We ran G0W0@r²SCAN on BiScO$_{4}$ in P2/c, #13 and found that its calculated QP gap at the G0W0 level is 2.72 eV.